Calculated properties

Crystal & Symmetry & Theory & Average volume per atom [Å3/atom] \\
\hline
CrMnNiGa intermetallic & F-43m & r2SCAN & 12.8 \\